DFT results

compound & space group & system & functional & result \\
\hline
monoclinic HfO2 & P21/c & N on O's site next to interstitial Cu, charge +2, on the O site with 3 Hf at 2.04 to 2.14 Å & r²SCAN & Bader charge of O (one atom 3.7 Å from the defect's centre) -1.29 e; Bader charge of O (one atom 3.8 Å from the defect's centre) -1.34 e; Bader charge of Hf (one atom 4.2 Å from the defect's centre) 2.67 e; Bader charge of O (one atom 4.4 Å from the defect's centre) -1.34 e; Bader charge of O (one atom 5.2 Å from the defect's centre) -1.34 e \\
monoclinic zirconia & - & complex formed by aluminum on the zirconium site and hafnium on the zirconium site (AlZr–HfZr), net charge -1 e & r²SCAN & Bader charge of O (one atom 4.3 Å from the defect's centre) -1.30 e; Bader charge of Zr (one atom 4.6 Å from the defect's centre) 2.65 e; Bader charge of Zr (one atom 5.2 Å from the defect's centre) 2.65 e \\